- LaY<sub>2</sub>ScS<sub>4</sub> (space group P2/m): r2SCAN average Bader charge of La 1.51 e, average Bader charge of Y 1.75 e, average Bader charge of Sc 1.62 e, average Bader charge of S -1.66 e